{"formula": "Ba2SrTeO6", "sg": "R-3, no. 148", "xc": "G₀W₀@r2SCAN", "one-shot GW band gap [eV]": 6.16}
{"formula": "Ge3TeSe2", "sg": "P3m1", "xc": "G₀W₀@r2SCAN", "one-shot GW band gap [eV]": 0.76}